OH-terminated amorphous InGaZnO4 (6.9 OH nm⁻²), C atom (bonded to 3 H and Al; C-Al 1.97 Å) of intact adsorbed AlMe2Cl, coverage 0.86 per nm²; r2SCAN ΔSCF on r2SCAN+rVV10 geometries (remark: its lab check passed, but had no case like this; one small patch, and a learned potential made the glass; the surface is metastable, as it has a lower form; a bond of the surface opens); core-level C 1s binding energy (from the vacuum level of the adsorbate-free surface, calibrated to one measured line) 288.33 eV
clean (111) surface of iridium, surface Ir atom (bonded to 9 Ir, and to C of the adsorbate; 0.1 Å above the adsorbate-free surface's top heavy atom; one of 2 alike) beside intact adsorbed C2H2, coverage 0.98 per nm²; PBEsol ΔSCF on r2SCAN+rVV10 geometries; core-level Ir 4f7/2 binding energy (from the Fermi level, calibrated to one measured line) 60.59 eV; core-level Ir 4f7/2 binding-energy shift (relative to the substrate's own line) -0.22 eV
TiAl (P4/mmm), P trapped at a vacancy of Al, P next to 8 Ti and 4 Al; r2SCAN (remark: run without spin, though r2SCAN would give the crystal moments); shortest P-Ti distance 2.77 Å; shortest P-Al distance 2.87 Å; distance of P from the nearest ideal Al site (a vacated one) 0.00 Å
CHFCl⁺ formation from gas-phase CHFCl2 (e⁻ + CHFCl2 → CHFCl⁺ + Cl + 2e⁻); CCSD(T)//ωB97X-D3(BJ); thermochemical threshold energy at 0 K 11.82 eV
(411) twin boundary in rutile SnO2; r2SCAN (remark: a lower structure may exist); shortest O-O distance 2.47 Å; shortest O-Sn distance 1.94 Å; shortest Sn-Sn distance 3.01 Å
Pbcn HfO2 (110) slab in vacuum (3 cation layers), indexed on a 4.9 × 5.7 × 5.2 Å cell, bare; r2SCAN on r2SCAN+rVV10 geometries (remark: not checked against measurements); surface energy (mean of both faces) 1.60 J/m²; energy relative to the bulk monoclinic (P21/c) phase 743.6 meV per cation; energy of the crystal that it was cut from relative to the bulk monoclinic (P21/c) phase 92.7 meV per cation; magnitude of the difference between its faces' vacuum levels 0.00 eV
AlN(10-10) fully covered with Al–NH2 and N–H groups (one adsorbate per top-layer Al or N), band of the antisymmetric deformation of CH3 bonded to Si (6 modes per cell) at the reacting site after the step N-H* + SiMe3(NMe2) → N-SiMe3* + HNMe2, 0.9 nm² cell; PBEsol (remark: not checked against measurements; the product may have lower forms); infrared intensity (per cell, field normal to the surface) 11 km/mol
an O vacancy in amorphous In-Ga-Zn oxide (In:Ga:Zn = 1:2:1), mean over samples, Fermi level at the conduction band minimum, against ½O2; HISS (remark: a learned potential made the glass; not checked against measurements); lowest formation energy plus long-range migration barrier (charge +2) 5.01 eV